First-principles data

otherwise H-covered Si(111), reaction Si2H6(g) → Si2H5* + H* (dissociative adsorption) at two neighbouring top atoms (bare Si and bare Si), 1.15 nm² cell by r2SCAN+rVV10 → zero-point vibrational energy (ZPVE) correction to the adsorption energy of the reactant before it reacts 0.01 eV, zero-point vibrational energy (ZPVE) correction to the reaction energy of the product relative to the separated reactants 0.05 eV